First-principles data

formula; symmetry; system; method; remark; result
L12 LuGa3; -; neutral Ga interstitial, cell size N_atoms = 32; DFT (PBEsol); doubtful; mean density of states in a window of roughly ±0.4 eV centred on EF 0.318 states/eV per atom
TiRuIr2O8; Pmmm, No. 47; neutral missing Ir atom (site 1 of 2), cell size N_atoms = 24; DFT (PBE); -; "mean density of states in a window of roughly ±0.4 eV centred on EF 0.553 states/eV per atom; spin polarisation in the vicinity of the Fermi level -6.23 %; total magnetization of the cell 0.700 μ_B; largest single-site spin moment (m_max) 0.197 μ_B"
SnHfNb2S8; P3m1, No. 156; neutral missing S atom (site 8 of 8), cell size N_atoms = 48; PBE+D3(BJ); -; mean density of states in a window of roughly ±0.4 eV centred on EF 0.345 states/eV per atom
siderite (iron carbonate); -; B incorporated on the C sublattice, x_B = 25%; SCAN; -; "mean density of states in a window of roughly ±0.4 eV centred on EF 0.505 states/eV per atom; spin polarisation in the vicinity of the Fermi level -100 %; total magnetization of the cell 17 μ_B; largest single-site spin moment (m_max) 3.924 μ_B"
TaSn4S10; P-3m1; neutral Sn vacancy (site 2 of 2), 45-atom cell; rVV10; -; mean density of states in a window of roughly ±0.4 eV centred on EF 0.432 states/eV per atom
Zr2Ga; I4/mcm, No. 140; neutral O interstitial defect, cell size N_atoms = 24; DFT (PBEsol); -; mean density of states in a window of roughly ±0.4 eV centred on EF 0.844 states/eV per atom
Hf6Zr8ON13; P-1, No. 2; -; DFT (PBE); -; mean density of states in a window of roughly ±0.4 eV centred on EF 0.325 states/eV per atom
Li2RuSb2; Cmcm; Sn substituting for Sb, 12.5% Sn; DFT (PBEsol); -; mean density of states in a window of roughly ±0.4 eV centred on EF 0.508 states/eV per atom
SnSi3C2Ge2; Pm; -; PW91; -; mean density of states in a window of roughly ±0.4 eV centred on EF 0.201 states/eV per atom
ZrTiH4; C2/m; Bi substituting for Zr, 1 in 4; MS2; -; mean density of states in a window of roughly ±0.4 eV centred on EF 0.354 states/eV per atom
LiAg2; P-3m1, No. 164; -; DFT (LDA); -; mean density of states in a window of roughly ±0.4 eV centred on EF 0.278 states/eV per atom
FeI2 (iron(II) iodide); -; Ga incorporated on the Fe sublattice in a sheet, doped with 25% gallium, biaxially strained in-plane by +0.5%; DFT (PBE); "not the ground state; doubtful: the average over energy may be far from the value at the Fermi level itself, and can even change the other way"; mean density of states in a window of roughly ±0.4 eV centred on EF 0.790 states/eV per atom
SnSi2Ge3; P3m1, No. 156; Sb incorporated on the Ge sublattice (next to 3 Si and 1 Sn), x_Sb = 8.33%; DFT (r2SCAN); -; mean density of states in a window of roughly ±0.4 eV centred on EF 0.145 states/eV per atom
WMoO2S2; P-6m2; Al substituting for Mo, under -1% of biaxial strain in the (0001) plane (on the ordered crystal's own axes), 1 in 4; DFT (r2SCAN); doubtful; mean density of states in a window of roughly ±0.4 eV centred on EF 0.265 states/eV per atom
LiAc4HgGe2; R-3m; Ba substituting for Ac (8-fold site), 6.25% Ba; DFT (PBEsol); -; mean density of states in a window of roughly ±0.4 eV centred on EF 0.818 states/eV per atom
WC-type niobium nitride; -; Zr incorporated on the Nb sublattice, 1/18 substitution; DFT (PBE); -; mean density of states in a window of roughly ±0.4 eV centred on EF 0.185 states/eV per atom
NbWMo2S8; P1, No. 1; P incorporated on the S sublattice (site 5 of 8), 1/24 substitution; PBE+D3(BJ); doubtful; mean density of states in a window of roughly ±0.4 eV centred on EF 0.290 states/eV per atom
AgHf2Sb3; P-4m2, No. 115; neutral missing Ag atom, cell size N_atoms = 24; DFT (r2SCAN); doubtful: the average over energy may be far from the value at the Fermi level itself, and can even change the other way; mean density of states in a window of roughly ±0.4 eV centred on EF 0.441 states/eV per atom
gray antimony (Sb); -; -; PW91; doubtful; mean density of states in a window of roughly ±0.4 eV centred on EF 0.141 states/eV per atom
Al2Cu; P-3m1; under +2% of biaxial strain in the (0001) plane ({111} on the underlying cubic axes); DFT (PBE); doubtful; mean density of states in a window of roughly ±0.4 eV centred on EF 0.303 states/eV per atom
CrNbO4 (chromium niobate); I-4m2, No. 119; N incorporated on the O sublattice (next to 1 Cr and 2 Nb), x_N = 25%; SCAN; -; "mean density of states in a window of roughly ±0.4 eV centred on EF 0.124 states/eV per atom; spin polarisation in the vicinity of the Fermi level 99.96 %; total magnetization of the cell 2 μ_B; largest single-site spin moment (m_max) 2.193 μ_B"
Ti5Nb; P6/mmm, No. 191; Sc incorporated on the Ti sublattice (14-fold site), 1/30 substitution; DFT (r2SCAN); -; mean density of states in a window of roughly ±0.4 eV centred on EF 1.124 states/eV per atom
Pt4GeSi; Cmmm, No. 65; neutral Si on the Ge site, cell size N_atoms = 24; DFT (r2SCAN); -; mean density of states in a window of roughly ±0.4 eV centred on EF 0.252 states/eV per atom
ZrSeTe; P-6m2; -; PBE+D3(BJ); doubtful: the average over energy may be far from the value at the Fermi level itself, and can even change the other way; mean density of states in a window of roughly ±0.4 eV centred on EF 0.544 states/eV per atom
TiNbC; P3m1; neutral N interstitial, 27-atom cell; DFT (PBEsol); -; mean density of states in a window of roughly ±0.4 eV centred on EF 0.613 states/eV per atom
Ga2Al2N3P; Pmm2; neutral Al-on-Ga antisite (next to 4 N), 32-atom cell; DFT (PBE); -; mean density of states in a window of roughly ±0.4 eV centred on EF 0.042 states/eV per atom
TiCrC2; R-3m, No. 166; neutral N interstitial defect, cell size N_atoms = 28; DFT (PBEsol); -; "mean density of states in a window of roughly ±0.4 eV centred on EF 0.509 states/eV per atom; spin polarisation in the vicinity of the Fermi level 3.75 %; total magnetization of the cell 2.124 μ_B; largest single-site spin moment (m_max) 0.946 μ_B"
TaNbC; P3m1, No. 156; -; DFT (r2SCAN); -; mean density of states in a window of roughly ±0.4 eV centred on EF 0.296 states/eV per atom
Nb2CP; P63/mmc; neutral P-on-C antisite, 32-atom cell; optB88-vdW; -; mean density of states in a window of roughly ±0.4 eV centred on EF 0.366 states/eV per atom
NbSSe; P-3m1; -; DFT (PBEsol); doubtful; mean density of states in a window of roughly ±0.4 eV centred on EF 0.704 states/eV per atom
Fe6PtNi; P4/mmm, No. 123; neutral missing Fe atom (next to 8 Fe), cell size N_atoms = 32; rev-vdW-DF2; -; "mean density of states in a window of roughly ±0.4 eV centred on EF 1.051 states/eV per atom; spin polarisation in the vicinity of the Fermi level -60.35 %; total magnetization of the cell 67.25 μ_B; largest single-site spin moment (m_max) 2.849 μ_B"
Ni2AgSn; R-3m, No. 166; Cu incorporated on the Ag sublattice, 25% Cu doping, +1.6% biaxial strain in the (111) plane; WC; -; mean density of states in a window of roughly ±0.4 eV centred on EF 0.630 states/eV per atom